AgSrGe3 (space group I4mm), (100) slab, 9.1 Å thin film by DFT-PBEsol => work function Φ 3.8 eV